Computed values

## melt-quenched amorphous Al2O3-SiO2-MgO (molar ratio 39.9:43.4:16.8)
r²SCAN with HSE06's shift results
remark: a learned potential made the glass
theoretical E_g (Tauc): 5.855 eV
refractive index n at λ = 633 nm: 1.602

## melt-quenched amorphous Si0.54Ca0.37B0.09O0.74N0.56
r²SCAN with HSE06's shift results
remark: a learned potential made the glass
theoretical E_g (Tauc): 5.157 eV
refractive index n at λ = 633 nm: 1.803

## melt-quenched amorphous TiO2-Nb2O5-Ta2O5 (molar ratio 60.1:25.2:14.7)
r²SCAN with HSE06's shift results
remark: a learned potential made the glass
theoretical E_g (Tauc): 4.139 eV
refractive index n at λ = 633 nm: 2.283

## melt-quenched amorphous Se66Ge28Sn6
r²SCAN with HSE06's shift results
remark: a learned potential made the glass; this method failed a lab check: Tauc gap, between like materials
theoretical E_g (Tauc): 1.450 eV